First-principles data

Q: What does r2SCAN+rVV10 give for Ca3Bi5 in I-4m2, no. 119?
A: The average Bader volume of Ca is 15.8 Å^3 and the average Bader volume of Bi is 39.2 Å^3.

Q: What does r2SCAN give for TaNb2 in Cmmm?
A: The average Bader volume of Ta is 19.0 Å^3 and the average Bader volume of Nb is 17.5 Å^3.

Q: What does r2SCAN give for ZrFeIr in Imma?
A: The average Bader volume of Zr is 13.7 Å^3, the average Bader volume of Fe is 12.6 Å^3 and the average Bader volume of Ir is 21.4 Å^3.

Q: What does r2SCAN give for La5Tc2O12 in C2/m, no. 12?
A: The average Bader volume of La is 18.9 Å^3, the average Bader volume of Tc is 10.1 Å^3 and the average Bader volume of O is 14.5 Å^3.

Task: estimate the r2SCAN result for Ca2InAl in Amm2, no. 38.
Answer: average Bader volume of Ca 16.5 Å^3, average Bader volume of In 44.0 Å^3 and average Bader volume of Al 37.7 Å^3

Q: What does r2SCAN give for La2Ni3AgSb4 in P-4m2, no. 115?
A: The average Bader volume of La is 22.7 Å^3, the average Bader volume of Ni is 15.7 Å^3, the average Bader volume of Ag is 19.6 Å^3 and the average Bader volume of Sb is 25.3 Å^3.

Task: estimate the r2SCAN result for ZrCrPt14 in P4/mmm, no. 123.
Answer: average Bader volume of Zr 10.9 Å^3, average Bader volume of Cr 9.5 Å^3 and average Bader volume of Pt 16.2 Å^3

Q: What does r2SCAN+U give for Mn2O3F in C2, no. 5?
A: The average Bader volume of Mn is 7.2 Å^3, the average Bader volume of O is 11.5 Å^3 and the average Bader volume of F is 11.1 Å^3.

Q: What does r2SCAN give for LiEuCo4P4 in P4/mmm?
A: The average Bader volume of Li is 3.5 Å^3, the average Bader volume of Eu is 18.1 Å^3, the average Bader volume of Co is 11.5 Å^3 and the average Bader volume of P is 17.7 Å^3.

Task: estimate the r2SCAN result for α-strontium carbodiimide in Pnma, no. 62.
Answer: average Bader volume of Sr 18.0 Å^3, average Bader volume of C 7.9 Å^3 and average Bader volume of N 20.4 Å^3

Q: What does r2SCAN+rVV10 give for KAu2SbS4 in I222, no. 23?
A: The average Bader volume of K is 22.4 Å^3, the average Bader volume of Au is 27.4 Å^3, the average Bader volume of Sb is 18.7 Å^3 and the average Bader volume of S is 29.1 Å^3.

Task: estimate the r2SCAN result for Co2In9 in P21/c.
Answer: average Bader volume of Co 15.3 Å^3 and average Bader volume of In 22.4 Å^3

Task: estimate the r2SCAN result for Au8In2Ga in Immm, no. 71.
Answer: average Bader volume of Au 20.3 Å^3, average Bader volume of In 15.6 Å^3 and average Bader volume of Ga 11.4 Å^3

Task: estimate the r2SCAN+rVV10 result for HfSnSe4 in C2/m.
Answer: average Bader volume of Hf 13.2 Å^3, average Bader volume of Sn 16.6 Å^3 and average Bader volume of Se 32.1 Å^3

Q: What does r2SCAN give for NaLiGe4O9 in Pca21, no. 29?
A: The average Bader volume of Na is 9.4 Å^3, the average Bader volume of Li is 2.8 Å^3, the average Bader volume of Ge is 7.1 Å^3 and the average Bader volume of O is 14.8 Å^3.

Q: What does r2SCAN give for CaYPdGa in Amm2?
A: The average Bader volume of Ca is 14.6 Å^3, the average Bader volume of Y is 18.4 Å^3, the average Bader volume of Pd is 32.0 Å^3 and the average Bader volume of Ga is 29.8 Å^3.

Q: What does r2SCAN give for Na3PS4 in I-43m?
A: The average Bader volume of Na is 9.9 Å^3, the average Bader volume of P is 10.4 Å^3 and the average Bader volume of S is 32.4 Å^3.

Q: What does r2SCAN give for Ru2WAl in Fm-3m, no. 225?
A: The average Bader volume of Ru is 18.4 Å^3, the average Bader volume of W is 14.3 Å^3 and the average Bader volume of Al is 5.4 Å^3.

Task: estimate the r2SCAN result for Sr2RhZn3 in Pmm2, no. 25.
Answer: average Bader volume of Sr 20.3 Å^3, average Bader volume of Rh 29.5 Å^3 and average Bader volume of Zn 24.9 Å^3

Q: What does r2SCAN give for LuBi2O4I in P4/mmm, no. 123?
A: The average Bader volume of Lu is 11.8 Å^3, the average Bader volume of Bi is 20.3 Å^3, the average Bader volume of O is 13.3 Å^3 and the average Bader volume of I is 39.7 Å^3.

Q: What does r2SCAN give for Li3MnPtO6 in C2, no. 5?
A: The average Bader volume of Li is 3.0 Å^3, the average Bader volume of Mn is 6.6 Å^3, the average Bader volume of Pt is 11.9 Å^3 and the average Bader volume of O is 13.1 Å^3.

Task: estimate the r2SCAN+U+rVV10 result for MoSCl3 in C2/c, no. 15.
Answer: average Bader volume of Mo 12.5 Å^3, average Bader volume of S 22.8 Å^3 and average Bader volume of Cl 28.2 Å^3

Task: estimate the r2SCAN result for Na4Ce3NpS8 in R-3m.
Answer: average Bader volume of Na 9.7 Å^3, average Bader volume of Ce 20.3 Å^3, average Bader volume of Np 21.2 Å^3 and average Bader volume of S 34.3 Å^3

Task: estimate the r2SCAN result for Y2Ru2Ga in Immm, no. 71.
Answer: average Bader volume of Y 15.7 Å^3, average Bader volume of Ru 24.9 Å^3 and average Bader volume of Ga 18.8 Å^3

Task: estimate the r2SCAN result for Ca2Zn2Ge in C2/m.
Answer: average Bader volume of Ca 15.3 Å^3, average Bader volume of Zn 26.3 Å^3 and average Bader volume of Ge 29.6 Å^3

Q: What does r2SCAN give for La2Ni3PtGe4 in P-4m2, no. 115?
A: The average Bader volume of La is 20.4 Å^3, the average Bader volume of Ni is 14.5 Å^3, the average Bader volume of Pt is 22.1 Å^3 and the average Bader volume of Ge is 17.4 Å^3.

Q: What does r2SCAN+rVV10 give for Rb2ZnCrS4 in Fddd?
A: The average Bader volume of Rb is 28.9 Å^3, the average Bader volume of Zn is 12.9 Å^3, the average Bader volume of Cr is 10.3 Å^3 and the average Bader volume of S is 33.6 Å^3.

Task: estimate the r2SCAN+rVV10 result for ZrMo2O8 (zirconium(IV) molybdate) in C2/m, no. 12.
Answer: average Bader volume of Zr 10.2 Å^3, average Bader volume of Mo 10.4 Å^3 and average Bader volume of O 15.8 Å^3

Q: What does r2SCAN+U+rVV10 give for Cs3MgMn2Cl9 in R3m, no. 160?
A: The average Bader volume of Cs is 36.1 Å^3, the average Bader volume of Mg is 5.5 Å^3, the average Bader volume of Mn is 11.0 Å^3 and the average Bader volume of Cl is 30.2 Å^3.

Q: What does r2SCAN give for Ni2GeP in Pnma, no. 62?
A: The average Bader volume of Ni is 11.0 Å^3, the average Bader volume of Ge is 15.9 Å^3 and the average Bader volume of P is 14.1 Å^3.

Q: What does r2SCAN+rVV10 give for Nb2SiSe4 in P21/c, no. 14?
A: The average Bader volume of Nb is 13.5 Å^3, the average Bader volume of Si is 13.2 Å^3 and the average Bader volume of Se is 27.6 Å^3.

Q: What does r2SCAN give for Ce2TaIr4Si3 in P-4m2, no. 115?
A: The average Bader volume of Ce is 18.7 Å^3, the average Bader volume of Ta is 14.1 Å^3, the average Bader volume of Ir is 22.5 Å^3 and the average Bader volume of Si is 11.9 Å^3.